Relaxed structures from a DFT study of C on O's site next to La on Hf's site in HfO2 (P21/c); at a 4-fold site of O

They can include metastable forms, forms that only their symmetry keeps from distorting, and reference structures, such as a clean host or a free molecule. Many lattices were held, and may come from another functional. Learned potentials proposed many of the starting structures, and made any amorphous part.

A supercell with the defect (1 C, 31 Hf, 1 La and 63 O atoms, charge -1), relaxed in r2SCAN:
96
Lattice="1.7293 0 -10.4475 9.3624 0 5.2101 -5.1136 -10.3633 0.0068" pbc="T T T"
O -1.423 -8.627 -9.637
Hf 0.422 -2.389 -9.379
Hf -2.518 -10.174 -8.915
O 4.375 -0.799 -8.667
O -0.855 -6.077 -8.6
O 1.07 -9.117 -7.87
O 0.94 -3.809 -7.903
O 1.563 -1.34 -7.753
O 1.412 -6.652 -7.628
O -1.749 -9.498 -7.012
O 3.389 -4.348 -6.905
Hf -0.045 -5.388 -6.737
Hf 5.113 -5.397 -6.715
Hf 5.081 -0.231 -6.732
Hf 2.191 -8.023 -6.263
Hf 2.19 -2.85 -6.343
Hf 7.285 -2.788 -6.302
O 3.916 -1.749 -6.058
O -1.209 -6.932 -6.033
O 3.915 -6.924 -6.032
O 5.718 -9.074 -5.382
O 0.607 -9.114 -5.293
O 0.621 -3.934 -5.336
O 5.736 -3.908 -5.304
O 1.105 -6.432 -5.121
O 6.247 -6.427 -5.113
O 1.109 -1.253 -5.145
O 6.22 -1.248 -5.111
O -2.211 -8.613 -4.394
O 2.93 -8.63 -4.37
O 2.904 -3.406 -4.38
O 8.042 -3.447 -4.405
Hf 4.676 -7.559 -4.151
Hf -0.46 -2.359 -4.18
Hf -0.465 -7.534 -4.14
Hf 4.643 -2.377 -4.144
Hf -3.346 -10.16 -3.711
Hf 1.757 -10.152 -3.671
Hf 1.774 -4.976 -3.735
Hf 6.853 -4.95 -3.681
O -1.652 -6.002 -3.503
O 8.606 -0.851 -3.458
O 3.505 -0.826 -3.471
O 3.504 -6.029 -3.444
O 0.237 -3.799 -2.804
O 0.167 -9.014 -2.704
O 5.294 -9.04 -2.738
O 5.262 -3.843 -2.704
O 0.705 -6.498 -2.598
O 5.766 -6.532 -2.502
O 0.684 -1.308 -2.533
O 5.798 -1.345 -2.513
O -2.619 -9.533 -1.794
O 2.467 -9.548 -1.766
O 7.557 -4.351 -1.77
O 2.459 -4.345 -1.779
Hf -0.88 -5.204 -1.693
Hf 9.324 -0.234 -1.56
Hf 4.189 -5.414 -1.525
Hf 4.253 -0.219 -1.532
Hf -3.743 -8.009 -1.09
Hf 1.212 -7.974 -1.097
Hf 6.435 -7.993 -1.098
Hf 6.411 -2.819 -1.076
Hf 1.363 -2.744 -1.12
O 8.166 -1.767 -0.86
O 3.114 -1.723 -0.87
O -1.753 -7.046 -0.847
O 2.933 -6.87 -0.786
O -0.302 -3.734 -0.289
C -0.41 -6.598 -0.162
O -0.275 -9.241 -0.052
O 4.862 -9.128 -0.14
O 4.84 -3.954 -0.102
O 5.322 -6.463 0.079
O 5.4 -1.307 0.112
O 0.246 -1.194 0.076
O 1.992 -8.563 0.837
O 7.161 -3.444 0.829
O 2.053 -3.262 0.775
Hf 3.805 -7.614 1.065
Hf 3.787 -2.36 1.086
Hf -1.439 -7.673 1.295
La 0.882 -5.16 1.337
Hf 0.887 -10.166 1.525
Hf 5.943 -4.979 1.51
O 7.758 -0.828 1.751
O 2.897 -6.058 1.858
O 4.453 -9.023 2.495
O 4.411 -3.827 2.515
O 4.93 -1.338 2.727
O 5.106 -6.53 2.772
O 1.649 -9.496 3.421
O 6.672 -4.33 3.425
Hf 8.472 -0.206 3.677
O 7.266 -1.694 4.386

A supercell with the defect (1 C, 31 Hf, 1 La and 63 O atoms, charge -1), relaxed in HSE06:
96
Lattice="1.7293 0 -10.4475 9.3624 0 5.2101 -5.1136 -10.3633 0.0068" pbc="T T T"
O -1.405 -8.65 -9.662
Hf 0.418 -2.387 -9.379
Hf -2.513 -10.172 -8.915
O -0.869 -6.093 -8.582
O 4.36 -0.825 -8.645
O 1.078 -9.121 -7.884
O 0.949 -3.809 -7.906
O 1.555 -1.336 -7.745
O 1.401 -6.652 -7.622
O -1.73 -9.471 -7.037
O 3.403 -4.324 -6.927
Hf -0.049 -5.386 -6.736
Hf 5.105 -5.4 -6.714
Hf 5.08 -0.231 -6.734
Hf 2.196 -8.022 -6.265
Hf 2.196 -2.851 -6.342
Hf 7.289 -2.79 -6.302
O -1.224 -6.905 -6.01
O 3.897 -6.9 -6
O 3.903 -1.725 -6.037
O 5.728 -9.068 -5.394
O 0.621 -9.11 -5.303
O 0.632 -3.933 -5.342
O 5.747 -3.905 -5.31
O 1.095 -6.433 -5.115
O 6.235 -6.427 -5.102
O 1.096 -1.254 -5.135
O 6.209 -1.249 -5.104
O 2.945 -8.653 -4.393
O -2.195 -8.634 -4.418
O 8.054 -3.467 -4.425
O 2.919 -3.427 -4.402
Hf -0.463 -2.359 -4.179
Hf 4.671 -7.557 -4.148
Hf -0.467 -7.531 -4.14
Hf 4.64 -2.375 -4.145
Hf -3.343 -10.159 -3.712
Hf 1.763 -10.15 -3.672
Hf 1.777 -4.976 -3.734
Hf 6.855 -4.947 -3.68
O -1.662 -6.023 -3.477
O 3.49 -0.848 -3.451
O 3.488 -6.051 -3.419
O 8.594 -0.872 -3.438
O 0.242 -3.804 -2.808
O 0.179 -9.013 -2.713
O 5.308 -9.042 -2.747
O 5.272 -3.844 -2.711
O 0.698 -6.493 -2.594
O 5.753 -6.529 -2.491
O 0.674 -1.303 -2.524
O 5.788 -1.34 -2.506
O -2.605 -9.507 -1.818
O 2.485 -9.525 -1.794
O 2.475 -4.319 -1.804
O 7.57 -4.329 -1.792
Hf -0.874 -5.205 -1.69
Hf 9.321 -0.234 -1.561
Hf 4.182 -5.414 -1.523
Hf 4.248 -0.218 -1.535
Hf -3.745 -8.012 -1.094
Hf 1.212 -7.975 -1.097
Hf 6.441 -7.993 -1.098
Hf 6.414 -2.819 -1.075
Hf 1.369 -2.743 -1.119
O -1.75 -7.029 -0.821
O 2.913 -6.841 -0.76
O 3.098 -1.691 -0.845
O 8.153 -1.745 -0.838
O -0.289 -3.73 -0.292
O 4.875 -9.126 -0.15
C -0.417 -6.599 -0.156
O -0.255 -9.245 -0.068
O 4.854 -3.955 -0.109
O 5.306 -6.465 0.09
O 5.392 -1.315 0.121
O 0.234 -1.193 0.086
O 2.075 -3.292 0.747
O 2.013 -8.602 0.803
O 7.175 -3.464 0.806
Hf 3.795 -7.616 1.061
Hf 3.784 -2.361 1.086
Hf -1.445 -7.667 1.3
La 0.875 -5.155 1.343
Hf 0.891 -10.168 1.52
Hf 5.952 -4.98 1.513
O 7.743 -0.854 1.775
O 2.852 -6.116 1.899
O 4.464 -9.022 2.485
O 4.417 -3.837 2.505
O 4.919 -1.34 2.735
O 5.096 -6.518 2.786
O 1.661 -9.473 3.397
O 6.691 -4.304 3.403
Hf 8.465 -0.208 3.679
O 7.254 -1.675 4.409

A supercell with the defect (1 C, 31 Hf, 1 La and 63 O atoms, charge -1), relaxed in PBEsol:
96
Lattice="1.7293 0 -10.4475 9.3624 0 5.2101 -5.1136 -10.3633 0.0068" pbc="T T T"
O -1.424 -8.626 -9.637
Hf 0.424 -2.385 -9.379
Hf -2.522 -10.17 -8.915
O 4.37 -0.802 -8.663
O -0.857 -6.079 -8.598
O 1.073 -9.117 -7.866
O 0.942 -3.812 -7.905
O 1.561 -1.342 -7.754
O 1.415 -6.65 -7.631
O -1.747 -9.498 -7.015
O 3.391 -4.347 -6.916
Hf -0.043 -5.393 -6.737
Hf 5.113 -5.401 -6.717
Hf 5.083 -0.236 -6.73
Hf 2.191 -8.027 -6.263
Hf 2.188 -2.856 -6.346
Hf 7.281 -2.792 -6.303
O 3.913 -1.749 -6.056
O -1.212 -6.93 -6.03
O 3.913 -6.922 -6.03
O 5.721 -9.075 -5.381
O 0.609 -9.114 -5.29
O 0.622 -3.935 -5.335
O 5.735 -3.908 -5.304
O 1.104 -6.432 -5.122
O 6.249 -6.427 -5.115
O 1.108 -1.252 -5.146
O 6.219 -1.247 -5.111
O -2.207 -8.615 -4.396
O 2.935 -8.631 -4.372
O 2.909 -3.41 -4.387
O 8.043 -3.448 -4.408
Hf 4.681 -7.554 -4.151
Hf -0.458 -2.354 -4.18
Hf -0.463 -7.53 -4.138
Hf 4.646 -2.372 -4.144
Hf -3.349 -10.155 -3.71
Hf 1.756 -10.145 -3.671
Hf 1.775 -4.972 -3.737
Hf 6.852 -4.946 -3.682
O -1.658 -6.005 -3.5
O 8.603 -0.852 -3.456
O 3.502 -0.829 -3.465
O 3.503 -6.031 -3.442
O 0.242 -3.797 -2.803
O 0.168 -9.012 -2.702
O 5.294 -9.04 -2.735
O 5.263 -3.843 -2.704
O 0.704 -6.497 -2.595
O 5.766 -6.534 -2.503
O 0.682 -1.309 -2.534
O 5.799 -1.346 -2.515
O -2.614 -9.532 -1.795
O 2.467 -9.545 -1.768
O 2.465 -4.343 -1.786
O 7.561 -4.349 -1.774
Hf -0.874 -5.201 -1.698
Hf 9.324 -0.237 -1.559
Hf 4.192 -5.419 -1.525
Hf 4.258 -0.222 -1.53
Hf -3.742 -8.012 -1.089
Hf 1.211 -7.974 -1.093
Hf 6.434 -7.999 -1.098
Hf 1.364 -2.75 -1.12
Hf 6.408 -2.824 -1.077
O 8.162 -1.765 -0.857
O 3.11 -1.719 -0.864
O -1.74 -7.048 -0.84
O 2.933 -6.869 -0.784
O -0.302 -3.737 -0.287
C -0.42 -6.593 -0.162
O 4.863 -9.128 -0.137
O 4.84 -3.953 -0.102
O -0.275 -9.233 -0.049
O 5.322 -6.461 0.077
O 5.399 -1.303 0.111
O 0.245 -1.196 0.076
O 1.999 -8.568 0.832
O 7.164 -3.446 0.826
O 2.054 -3.272 0.771
Hf 3.808 -7.606 1.069
Hf 3.786 -2.356 1.086
Hf -1.437 -7.672 1.3
La 0.869 -5.156 1.339
Hf 0.888 -10.161 1.525
Hf 5.94 -4.973 1.509
O 7.754 -0.831 1.755
O 2.883 -6.055 1.856
O 4.456 -9.021 2.499
O 4.411 -3.825 2.515
O 4.929 -1.337 2.725
O 5.098 -6.53 2.767
O 1.653 -9.494 3.419
O 6.673 -4.331 3.423
Hf 8.475 -0.212 3.679
O 7.264 -1.695 4.389

A supercell with the defect (1 C, 31 Hf, 1 La and 63 O atoms, charge -1), relaxed in RPBE:
96
Lattice="1.7293 0 -10.4475 9.3624 0 5.2101 -5.1136 -10.3633 0.0068" pbc="T T T"
O -1.456 -8.578 -9.592
Hf 0.427 -2.393 -9.379
Hf -2.522 -10.176 -8.913
O 4.403 -0.752 -8.707
O -0.827 -6.042 -8.636
O 0.935 -3.816 -7.906
O 1.058 -9.107 -7.848
O 1.574 -1.352 -7.764
O 1.439 -6.646 -7.646
O -1.785 -9.553 -6.967
O 3.353 -4.404 -6.875
Hf -0.039 -5.39 -6.743
Hf 5.113 -5.391 -6.727
Hf 5.081 -0.232 -6.727
Hf 2.189 -8.021 -6.262
Hf 2.187 -2.857 -6.349
Hf 7.281 -2.787 -6.301
O -1.178 -6.982 -6.076
O 3.949 -6.97 -6.09
O 3.946 -1.8 -6.101
O 5.708 -9.084 -5.369
O 0.593 -9.121 -5.277
O 0.607 -3.937 -5.33
O 5.718 -3.915 -5.297
O 1.127 -1.247 -5.159
O 1.12 -6.428 -5.132
O 6.263 -6.422 -5.131
O 6.235 -1.244 -5.117
O -2.238 -8.572 -4.354
O 8.016 -3.408 -4.366
O 2.905 -8.584 -4.329
O 2.877 -3.366 -4.344
Hf 4.682 -7.559 -4.157
Hf -0.457 -2.357 -4.184
Hf -0.465 -7.536 -4.14
Hf 4.645 -2.379 -4.143
Hf -3.351 -10.16 -3.71
Hf 1.754 -10.151 -3.666
Hf 1.773 -4.976 -3.735
Hf 6.851 -4.954 -3.682
O -1.633 -5.962 -3.549
O 3.534 -5.986 -3.488
O 3.533 -0.783 -3.508
O 8.631 -0.811 -3.496
O 0.23 -3.79 -2.794
O 0.151 -9.01 -2.691
O 5.276 -9.036 -2.726
O 5.248 -3.841 -2.694
O 0.717 -6.504 -2.603
O 5.782 -6.539 -2.517
O 5.812 -1.353 -2.522
O 0.698 -1.316 -2.544
O -2.642 -9.574 -1.75
O 2.434 -9.592 -1.714
Hf -0.888 -5.2 -1.695
O 2.431 -4.393 -1.734
O 7.531 -4.395 -1.729
Hf 9.324 -0.232 -1.559
Hf 4.195 -5.417 -1.527
Hf 4.259 -0.22 -1.527
Hf -3.745 -8.01 -1.081
Hf 1.209 -7.963 -1.092
Hf 6.43 -7.995 -1.097
Hf 6.408 -2.821 -1.075
Hf 1.361 -2.749 -1.115
O -1.732 -7.069 -0.883
O 3.145 -1.779 -0.913
O 8.192 -1.812 -0.9
O 2.971 -6.926 -0.833
O -0.313 -3.753 -0.274
C -0.404 -6.599 -0.174
O 4.842 -9.128 -0.125
O 4.823 -3.956 -0.091
O -0.3 -9.237 -0.029
O 5.343 -6.458 0.064
O 5.413 -1.294 0.103
O 0.261 -1.195 0.063
O 2.014 -3.225 0.824
O 1.944 -8.478 0.904
O 7.135 -3.403 0.874
Hf 3.806 -7.604 1.074
Hf 3.784 -2.36 1.086
Hf -1.428 -7.675 1.291
La 0.881 -5.174 1.322
Hf 0.886 -10.16 1.531
Hf 5.931 -4.979 1.509
O 7.791 -0.771 1.699
O 2.957 -5.951 1.773
O 4.438 -9.02 2.511
O 4.403 -3.806 2.531
O 4.945 -1.333 2.716
O 5.109 -6.553 2.75
O 1.624 -9.542 3.466
O 6.635 -4.387 3.474
Hf 8.479 -0.208 3.674
O 7.294 -1.74 4.341
